MACE-MPA-0 (machine-learned potential) gives TiMo3N2 [Imm2] an average volume per atom of 12.1 A^3/atom.

DFT-PBE predicts that BaAl$_4$ [I4/mmm, tetragonal] (under +1.5% of biaxial strain in the (001) plane) has a N(E) within ~0.4 eV of E$_F$ of 0.285 states/eV per atom.

DFT-PBEsol predicts that the (11-20) surface of HgZn2SeTe2 [P3m1] (6.4 Å film) has a VBM depth below vacuum of 5.26 eV.

MS2 predicts that a two-dimensional crystal of ordered Mg$_{0.5}$Hg$_{0.5}$I$_2$ [P2$_1$/m, monoclinic] (1 layer) has a VBM depth below vacuum of 6.39 eV.

SevenNet-0 (machine-learned potential) gives the (0001) facet of Ag$_3$Cd [P6$_3$/mmc, hexagonal] (9.6 Å film) a surface energy σ of 0.64 J/m2.

DFT (LDA) gives a two-dimensional crystal of PtPdS$_4$ [P2/m, monoclinic] (1 layer) a VBM depth below vacuum of 6.52 eV.

DFT-HSE06 gives a two-dimensional crystal of MoSTe (remark: doubtful) an electron affinity χ of 4.61 eV.

BLYP gives the (010) surface of In2O3 [Pbcn] (11.0 Å film) (remark: doubtful: it includes the strain energy of another functional's geometry) a surface energy σ of 1.11 J/m2.